As measured, unstrained SiC (α, P63mc) has an electron mass of 0.6 m_e (averaged effective mass). Within GFN1-xTB (tight binding), 8H-SiC (P63mc) (+0.75% biaxial strain in the (0001) plane) is found to have an electron band mass of 0.55 m0.